Task: estimate the RPBE result for silicon carbide in F-43m (stretched equally in all directions within (111), thickness unconstrained) (remark: not checked against measurements).
Answer: ideal biaxial strength (first maximum of the true stress) 42.3 GPa and biaxial engineering strain at peak stress 20 %

Task: estimate the DFT-r2SCAN result for ruthenium in P63/mmc (stretched equally in all directions within (11-20), thickness unconstrained) (remark: not checked against measurements; in r2SCAN an instability sets in before the peak).
Answer: ideal biaxial strength (first maximum of the true stress) 47.6 GPa, biaxial engineering strain at peak stress 14 % and σ_ideal/M_biaxial 0.067